Calculated properties

Formula & Symmetry & Case & Theory & Remark & Result \\
\hline
Ga13N2 & R-3m & - & r²SCAN & - & volume 19.2 Å^3/atom \\
MnFePd₄Al₈ & P2/m, #10 & - & GGA-PBEsol & - & magnetization M 0.14 μ_B/atom \\
NaMgSb & P4/nmm & Te substituting for Sb, 1 in 16 & r²SCAN & - & cell parameter a 4.640 Å; unit-cell edge length c 7.653 Å; mean dopant-site bond length (CN = 9) 3.270 Å; change in average atomic volume 0.174 % \\
WMoGe₄ & - & film with its surfaces parallel to the (110) planes, thickness ≈ 9 Å, Ta substituted for the outermost Mo & HSE12 & - & calculated Eg 0.00 eV \\
Rh₂Ga₂Ge & P3̄m1, #164 & (101̄0) facet, d_slab = 14.3 Å & LDA & - & WF 4.79 eV \\
Mn2Pd3 & I4/mmm & (001) surface, 15.5 Å film & PBEsol+DMFT & not the ground state & max. long-lived d moment (PM state) 4.040 μB; largest instantaneous d-shell magnetic moment 4.117 μB \\
Y₂AlCo₂Ir & C2/m, #12 & - & WC & doubtful: it includes the strain energy of another functional's geometry & Y₂AlCo₃–Y₂AlIr₃ mixing energy (R3̄m endmembers as reference) -23.03 meV per atom \\
SrMo₆S₈ & R3̄, #148 & - & r²SCAN & - & calculated Eg 0.00 eV \\
OsOBrCl & C2/c, #15 & - & TM & doubtful: it includes the strain energy of another functional's geometry & OsOCl₂–OsOBr₂ mixing energy (Immm endmembers as reference) 1.710 meV per atom \\
Ca2MnO4 & Pbam & - & GGA-PBEsol & - & frequency of the lowest Γ-point optical mode (negative values denote imaginary frequencies) 124.7 cm-1 \\
Rb₂CaSn₂Se₄ & C2/m, #12 & (010) facet, d_slab = 6.2 Å & GGA-PBEsol & doubtful: the cell's symmetry or starting geometry may have kept it from a lower structure & E_surf 0.39 J/m^2 \\
ZrV3Mo2N6 & P3m1 & - & GGA-PBEsol & - & elastic constant C33 746.4 GPa; elastic constant C44 249.1 GPa; isotropic Poisson ratio (VRH) 0.231 \\
MgY₂F₈ & C2/m, #12 & (001) facet, d_slab = 12.9 Å & LDA & doubtful: it includes the strain energy of another functional's geometry & E_surf 0.84 J/m^2 \\
V₃Mo₅N₈ & P6̄m2, #187 & - & vdW-DF-cx & - & average DOS within approximately ±0.4 eV of the Fermi level 0.437 states/eV per atom \\
Ta₅WMo₆ & Immm, #71 & neutral interstitial nitrogen, 24-atom supercell & N12 & - & average DOS within approximately ±0.4 eV of the Fermi level 0.588 states/eV per atom \\
RbIrPoO₆ & P312, #149 & (112̄0) facet, d_slab = 5.5 Å & HSE & doubtful: the cell may not be fully relaxed & E_vac − E_CBM 5.20 eV \\
Pb₂CdSnTe₄ & R3m, #160 & (112̄0) facet, d_slab = 4.5 Å & HSE & - & E_vac − E_CBM 3.64 eV \\
TiCo₂NiSi₂ & Pmn2₁, #31 & neutral nickel-on-titanium antisite defect, 24-atom supercell & LDA & - & average DOS within approximately ±0.4 eV of the Fermi level 0.727 states/eV per atom \\
ScIrO₄ & P2₁/c, #14 & (001) facet, d_slab = 10.5 Å & WC & doubtful: it includes the strain energy of another functional's geometry & E_surf 1.41 J/m^2 \\
KAsF₆ & C2/m, #12 & (010) facet, d_slab = 11.5 Å & r²SCAN & - & E_vac − E_CBM 3.31 eV \\
KCNSe & P2₁/c, #14 & (010) facet, d_slab = 11.2 Å & BEEF-vdW & - & calculated minimum vertical band gap 3.385 eV \\
A15 Nb₃Sn & Pm3̄n, #223 & - & HSE & - & average DOS within approximately ±0.4 eV of the Fermi level 0.868 states/eV per atom \\
PdAu₂Sn₆ & C2/m, #12 & (100) facet, d_slab = 20.2 Å & GGA-PBEsol & - & calculated Eg 0.00 eV \\
PdCuAl₂ & P4/mmm, #123 & platinum substitutional on copper, 1 in every 8 substituted & GGA-PBEsol & doubtful & ΔE_sub -1.60 eV \\